Computed values

- RhAsSe (Pbca): Meep, on r²SCAN+rVV10 with the gap of HSE06 wire-grid PER at 365 nm 54.1 dB, wire-grid polarizer transmittance at 365 nm 57 %
- FeRh3O6 (R3): Meep, on r²SCAN+U with the gap of HSE06 wire-grid PER at 365 nm 31.9 dB, wire-grid polarizer transmittance at 365 nm 63 %